DFT results

With r²SCAN+rVV10, we obtain for the reaction O-H* + MoF6 → O-MoF5* + HF at a full inhibitor layer of butylphosphonic acid (bound by BuPO3H2 + OH* → PC4H10O3* + H2O; 3.4 per nm²) on a-SiO2 (4.1 OH/nm²) (1.45 nm² surface unit cell) (remark: one patch of a glass that a learned potential made; the slab has a lower form) a reacting H-F distance at the transition state of 1.18 Å, a reacting Mo-O distance at the transition state of 2.34 Å, a reacting O-H distance at the transition state of 1.16 Å and a reacting Mo-F distance at the transition state of 2.14 Å.